Simulation summary

## Hf7TiN4 (Imm2)
PET-MAD-S 1.6 (machine-learned potential) results
remark: doubtful: the cell and its end members may not have kept one structure
mixing energy relative to Ti2N and Hf2N in the P42/mnm structure: 18.51 meV per atom